r2SCAN predicts that rhombohedral CuCoS2 (R-3m) has a DOS effective mass m_d* of the conduction band of 1.8 m₀, an effective density of states at the conduction band edge at 300 K of 5.8e+19 per cm³, a splitting between the lowest and second-lowest conduction bands of 1.54 eV, a m_h* of 1.1 m₀, a valence band DOS mass of 3.0 m₀ and a N_v at 300 K of 1.3e+20 per cm³.
r²SCAN+rVV10 gives C15H14BrNO3 (P-1) a DOS effective mass m_d* of the conduction band of 7.8 m₀, an effective density of states at the conduction band edge at 300 K of 5.4e+20 per cm³, a splitting between the lowest and second-lowest conduction bands of 0.20 eV, a m_h* of 14 m₀, a valence band DOS mass of 11 m₀ and a N_v at 300 K of 8.9e+20 per cm³.
r²SCAN+rVV10 gives rhombohedral CaCd3Br8 (R-3m) a DOS effective mass m_d* of the conduction band of 0.32 m₀, an effective density of states at the conduction band edge at 300 K of 4.5e+18 per cm³, a splitting between the lowest and second-lowest conduction bands of 0.43 eV, a m_h* of 2.6 m₀, a valence band DOS mass of 15 m₀ and a N_v at 300 K of 1.4e+21 per cm³.
r2SCAN gives AcScO2Se (P4mm) a DOS effective mass m_d* of the conduction band of 1.5 m₀, an effective density of states at the conduction band edge at 300 K of 4.6e+19 per cm³, a splitting between the lowest and second-lowest conduction bands of 0.76 eV, a m_h* of 1.1 m₀, a valence band DOS mass of 2.3 m₀ and a N_v at 300 K of 8.8e+19 per cm³.
r²SCAN+rVV10 predicts that Cs2NaInBi2 (Ibam) has a DOS effective mass m_d* of the conduction band of 0.12 m₀, an effective density of states at the conduction band edge at 300 K of 1e+18 per cm³, a splitting between the lowest and second-lowest conduction bands of 0.12 eV, a m_h* of 0.67 m₀, a valence band DOS mass of 0.96 m₀ and a N_v at 300 K of 2.4e+19 per cm³.
r2SCAN gives monoclinic Y3Si3O10F (P21/c) a DOS effective mass m_d* of the conduction band of 0.65 m₀, an effective density of states at the conduction band edge at 300 K of 1.3e+19 per cm³, a splitting between the lowest and second-lowest conduction bands of 0.23 eV, a m_h* of 7.6 m₀, a valence band DOS mass of 10 m₀ and a N_v at 300 K of 8.2e+20 per cm³.
r²SCAN+rVV10 predicts that monoclinic CsPrSiTe4 (P21/m) has a DOS effective mass m_d* of the conduction band of 0.80 m₀, an effective density of states at the conduction band edge at 300 K of 1.8e+19 per cm³, a splitting between the lowest and second-lowest conduction bands of 0.32 eV, a m_h* of 0.68 m₀, a valence band DOS mass of 1.3 m₀ and a N_v at 300 K of 3.8e+19 per cm³.
r²SCAN+U predicts that K2Ni(CO3)2 (R-3m) has a DOS effective mass m_d* of the conduction band of 5.7 m₀, an effective density of states at the conduction band edge at 300 K of 3.4e+20 per cm³, an energy separation to the next conduction band of the same spin of 0.22 eV, a m_h* of 2.0 m₀, a valence band DOS mass of 2.9 m₀ and a N_v at 300 K of 1.3e+20 per cm³.
r²SCAN+rVV10 predicts that monoclinic Cu(BF4)2 (C2/m) has a DOS effective mass m_d* of the conduction band of 36 m₀, an effective density of states at the conduction band edge at 300 K of 5.3e+21 per cm³, a separation between E_c↑ and E_c↓ of 4.98 eV, a m_h* of 34 m₀, a valence band DOS mass of 20 m₀ and a N_v at 300 K of 2.3e+21 per cm³.
r2SCAN gives Rb2PoTe3O12 (R-3m) a DOS effective mass m_d* of the conduction band of 0.78 m₀, an effective density of states at the conduction band edge at 300 K of 1.7e+19 per cm³, a splitting between the lowest and second-lowest conduction bands of 1.68 eV, a m_h* of 2.3 m₀, a valence band DOS mass of 5.3 m₀ and a N_v at 300 K of 3.1e+20 per cm³.
r2SCAN gives K2Ti2Sn2O7 (P-3m1) a DOS effective mass m_d* of the conduction band of 2.8 m₀, an effective density of states at the conduction band edge at 300 K of 1.2e+20 per cm³, a splitting between the lowest and second-lowest conduction bands of 0.00 eV, a m_h* of 0.79 m₀, a valence band DOS mass of 0.77 m₀ and a N_v at 300 K of 1.7e+19 per cm³.
r2SCAN predicts that monoclinic Sr3CaPa2N6 (C2/m) has a DOS effective mass m_d* of the conduction band of 0.72 m₀, an effective density of states at the conduction band edge at 300 K of 1.5e+19 per cm³, a splitting between the lowest and second-lowest conduction bands of 0.54 eV, a m_h* of 2.2 m₀, a valence band DOS mass of 4.6 m₀ and a N_v at 300 K of 2.5e+20 per cm³.
r2SCAN predicts that monoclinic La2ScAlO6 (P21/c) has a DOS effective mass m_d* of the conduction band of 4.4 m₀, an effective density of states at the conduction band edge at 300 K of 2.3e+20 per cm³, a splitting between the lowest and second-lowest conduction bands of 0.01 eV, a m_h* of 2.0 m₀, a valence band DOS mass of 3.5 m₀ and a N_v at 300 K of 1.7e+20 per cm³.
r²SCAN+rVV10 gives WMo2Te4Se2 (P-6m2) a DOS effective mass m_d* of the conduction band of 1.1 m₀, an effective density of states at the conduction band edge at 300 K of 3e+19 per cm³, a splitting between the lowest and second-lowest conduction bands of 0.68 eV, a m_h* of 1.3 m₀, a valence band DOS mass of 2.6 m₀ and a N_v at 300 K of 1.1e+20 per cm³.
r2SCAN gives RbBe2(BO3)F2 (R32) a DOS effective mass m_d* of the conduction band of 0.55 m₀, an effective density of states at the conduction band edge at 300 K of 1e+19 per cm³, a splitting between the lowest and second-lowest conduction bands of 1.97 eV, a m_h* of 3.6 m₀, a valence band DOS mass of 7.3 m₀ and a N_v at 300 K of 5e+20 per cm³.
r²SCAN+rVV10 predicts that monoclinic K2Ca3Cl8 (C2/m) has a DOS effective mass m_d* of the conduction band of 0.54 m₀, an effective density of states at the conduction band edge at 300 K of 1e+19 per cm³, a splitting between the lowest and second-lowest conduction bands of 0.38 eV, a m_h* of 8.6 m₀, a valence band DOS mass of 10 m₀ and a N_v at 300 K of 8e+20 per cm³.
r2SCAN gives rhombohedral Na3Y3ZrS8 (R-3m) a DOS effective mass m_d* of the conduction band of 0.83 m₀, an effective density of states at the conduction band edge at 300 K of 1.9e+19 per cm³, a splitting between the lowest and second-lowest conduction bands of 0.11 eV, a m_h* of 1.0 m₀, a valence band DOS mass of 2.5 m₀ and a N_v at 300 K of 1e+20 per cm³.
r2SCAN gives tetragonal Na2AsH (I4mm) a DOS effective mass m_d* of the conduction band of 0.22 m₀, an effective density of states at the conduction band edge at 300 K of 2.7e+18 per cm³, a splitting between the lowest and second-lowest conduction bands of 3.85 eV, a m_h* of 1.4 m₀, a valence band DOS mass of 2.5 m₀ and a N_v at 300 K of 9.7e+19 per cm³.
r²SCAN+U predicts that Ti4Ge(PO4)6 (R3) has a DOS effective mass m_d* of the conduction band of 19 m₀, an effective density of states at the conduction band edge at 300 K of 2e+21 per cm³, a splitting between the lowest and second-lowest conduction bands of 0.04 eV, a m_h* of 10 m₀, a valence band DOS mass of 6.2 m₀ and a N_v at 300 K of 3.9e+20 per cm³.
r²SCAN+rVV10 predicts that trigonal InGaSeS (P-3m1) has a DOS effective mass m_d* of the conduction band of 0.16 m₀, an effective density of states at the conduction band edge at 300 K of 1.6e+18 per cm³, a splitting between the lowest and second-lowest conduction bands of 0.68 eV, a m_h* of 0.41 m₀, a valence band DOS mass of 0.84 m₀ and a N_v at 300 K of 1.9e+19 per cm³.
r2SCAN gives monoclinic Ag2(NH3)(N5)2 (P21/c) a DOS effective mass m_d* of the conduction band of 15 m₀, an effective density of states at the conduction band edge at 300 K of 1.5e+21 per cm³, a splitting between the lowest and second-lowest conduction bands of 0.00 eV, a m_h* of 9.9 m₀, a valence band DOS mass of 8.7 m₀ and a N_v at 300 K of 6.4e+20 per cm³.
r2SCAN gives orthorhombic GdBiF6 (Amm2) a DOS effective mass m_d* of the conduction band of 26 m₀, an effective density of states at the conduction band edge at 300 K of 3.4e+21 per cm³, an energy separation to the next conduction band of the same spin of 0.00 eV, a separation between E_c↑ and E_c↓ of 0.09 eV, a m_h* of 2.4 m₀ and a valence band DOS mass of 4.2 m₀.
r²SCAN+rVV10 gives triclinic C30H30Er2N2O16 (P-1) a DOS effective mass m_d* of the conduction band of 12 m₀, an effective density of states at the conduction band edge at 300 K of 1e+21 per cm³, a splitting between the lowest and second-lowest conduction bands of 0.07 eV, a m_h* of 15 m₀, a valence band DOS mass of 11 m₀ and a N_v at 300 K of 9.2e+20 per cm³.
r²SCAN+rVV10 gives monoclinic NaAgRe2O8 (C2/m) a DOS effective mass m_d* of the conduction band of 6.0 m₀, an effective density of states at the conduction band edge at 300 K of 3.7e+20 per cm³, a splitting between the lowest and second-lowest conduction bands of 0.24 eV, a m_h* of 5.4 m₀, a valence band DOS mass of 7.9 m₀ and a N_v at 300 K of 5.5e+20 per cm³.